DFT results

Fe2Pd5 [P-1] | r2SCAN meta-GGA | electronic density of states near the Fermi level (within about 0.4 eV) 0.627 states/eV per atom | spin polarisation in the vicinity of the Fermi level -59.59 % | maximum local spin moment 3.504 μ_B